Simulation summary

| Formula | Symmetry | System | Functional | Remark | Surface energy [J m⁻²] |
|---|---|---|---|---|---|
| BaPtZnGa | R3m | (11-20) surface, 8.8 Å film | PBEsol | - | 0.83 |
| NiMoSi(110) | F4̄3m | 4.0 Å film | MACE-MPA-0 (machine-learned potential) | - | 1.70 |
| MoW₂Si₆(001) | C222 | 19.9 Å film | PET-OMat-S (machine-learned potential) | - | 1.63 |
| HfO2 | Pbca | (001) surface, 10.1 Å film | SevenNet-l3i5+D3(BJ) (machine-learned potential) | - | 1.94 |
| FeB-type titanium monosilicide(001) | - | 9.9 Å film | LDA | doubtful: it includes the strain energy of another functional's geometry | 2.83 |
| WHfC(112̄0) | P3m1 | 7.8 Å film | LDA | doubtful: it includes the strain energy of another functional's geometry | 3.33 |
| AlGaIn₂N₄(112̄0) | P3m1 | 8.4 Å film | PBE | - | 1.23 |
| ZnCdSeTe(112̄0) | R3m | 6.6 Å film | WC | - | 0.41 |